Calculated properties

Q: What does DFT-PBEsol give for In$_3$AlAs$_2$Sb$_2$ in P3m1 (remark: doubtful)?
A: The lattice contribution to the c-axis thermal conductivity at 300 K is 4.621 W/mK.

Task: estimate the DFT-PBEsol result for Hf2Mn2Al3 in P6/mmm (remark: not the ground state).
Answer: E$_{form}$ -0.10 eV/atom

Q: What does DFT-PBEsol give for AuSn$_2$Sb in R-3m?
A: The resistivity ρ at 300 K is 13.8 uOhm cm.

Task: estimate the DFT-r2SCAN result for TaMo$_2$ in Cmcm (remark: without LO-TO splitting).
Answer: highest-frequency Γ mode without LO–TO splitting 248 cm^-1

Q: What does DFT-r2SCAN give for CaRuAl$_2$ in P4/mmm?
A: The E$_{form}$ is -0.48 eV/atom.

Task: estimate the Stillinger-Weber (force field) result for Cd4ZnS5 in I-4m2.
Answer: min. optical phonon freq. at Γ (imag. as negative) 59.38 cm^-1

Q: What does r2SCAN+D3(BJ) give for HfW$_3$S$_6$Te$_2$ in P3m1?
A: The min. optical phonon freq. at Γ (imag. as negative) is 13.83 cm^-1.

Task: estimate the M11 result for HgPbSe$_2$ in P-4m2 (+3% (110) biaxial strain, out-of-plane dimension fixed).
Answer: calculated smallest direct gap 5.095 eV